Simulation summary

| Compound | Symmetry | experiment | Method | ΔEf [eV atom⁻¹] |
|---|---|---|---|---|
| ScOCl | Pmmn | formation enthalpy = -957.3 kJ/mol (298 K) | r2SCAN+D4 | -3.3 |
| RbHClF | Pmn21 | - | r²SCAN | -1.9 |